{"formula": "defect chalcopyrite zinc gallium selenide", "sg": "I-4", "case": "v_Ga center, 2b site (0, 0, 0.5)", "xc": "HSE", "remark": "further charges may be stable", "transition level above valence band (-1/-2) [eV]": 1.32, "transition level below conduction band (-1/-2) [eV]": 1.19, "transition level above valence band (-2/-3) [eV]": 1.70, "transition level below conduction band (-2/-3) [eV]": 0.82}
{"formula": "trigonal barium tetragermanate (BaGe4O9)", "sg": "P321", "case": "v_Ge center, 6g site at (0.15, 0.66, 0.59)", "xc": "r2SCAN with HSE06 band edges", "unpaired electrons (charge -3)": 1, "unpaired electrons (charge -4)": 0.00}
{"formula": "tetragonal Ba4Sb4Ti", "sg": "P4_2/nmc", "case": "v_Ba center", "xc": "r2SCAN+rVV10 with HSE06 band edges", "zero phonon line (electron capture at charge +2) [eV]": 0.70, "relaxation energy (electron capture at charge +2) [eV]": 0.34, "mean phonon energy (electron capture at charge +2) [meV]": 11, "lower bound on the Huang Rhys factor (electron capture at charge +2)": 32.0, "classical barrier to nonradiative capture (electron capture at charge +2) [eV]": 0.09, "emission peak if radiative (electron capture at charge +2) [eV]": 0.35}
{"formula": "1T-zirconium(IV) sulfide", "case": "Li_i center, growth conditions most conducive to defect formation", "xc": "r2SCAN+rVV10 with HSE06 band edges", "formation energy with Fermi level at valence band top (charge +1) [eV]": -1.47, "formation energy with Fermi level at valence band top (charge 0) [eV]": 0.19}
{"formula": "HfSiO4", "sg": "I41/amd", "case": "Al on Si's site next to a vacancy of O", "xc": "HSE", "binding energy (positive if they attract) (Fermi level at the valence band's top) [eV]": 0.88, "binding energy (positive if they attract) (Fermi level at mid-gap) [eV]": 0.62, "binding energy (positive if they attract) (between neutral defects) [eV]": 3.29}
{"formula": "Ag2SnSe3", "sg": "Imm2", "case": "interstitial Sn", "xc": "r2SCAN+rVV10 with HSE06 band edges", "remark": "further charges may be stable", "transition level above valence band (+1/0) [eV]": 0.05, "transition level below conduction band (+1/0) [eV]": 0.06}
{"formula": "orthorhombic yttrium trifluoride", "case": "W_i migration, 2+ charge state, unpaired electrons: 2", "xc": "RPA+ on HSE06's orbitals", "remark": "this method missed its lab check", "migration barrier (along [0 1 0]) [eV]": 1.90}
{"formula": "CdZn4S5", "sg": "P3m1", "xc": "r²SCAN", "energy above hull [meV/atom]": 23, "cohesive energy [eV/atom]": 3.10, "density [g/cm³]": 4.29}